Calculated properties

rev-vdW-DF2 run on α-cristobalite SiO₂(101) with a single-silanol density of 4.9 nm⁻², band of the rock of CH3 bonded to N (the highest in wavenumber of 3 such; 3 modes per cell) at the reacting site after the step Hf-O-H* + Hf(NMe2)4 → Hf-O-Hf(NMe2)3* + HNMe2 (earlier: HfCl4 binds at O-H and loses Cl as HCl, then H2O replaces the grafted group's Cl with OH, releasing HCl (three times)), supercell cross-section 1.6 nm² (remark: not checked against measurements; the product may have lower forms) finished: out-of-plane IR intensity per cell = 35 km/mol